Computed values

Crystal & Case & Functional & Share of the mode's kinetic energy (on the defect's P) & Share of the mode's kinetic energy (on a P 2.33 Å from the defect's P) & Share of the mode's kinetic energy (on a Ga 2.25 Å from the defect's P) & Angle of the motion from the c axis (for the defect's P) [degrees] \\
\hline
alpha-GaN & P-P pair (P_N–P_N), charge +2, Cs symmetry, local vibrational mode: the highest of 4, mainly a stretch of Ga-P, in a phonon gap & r2SCAN & 0.42 & 0.31 & 0.16 & 64 \\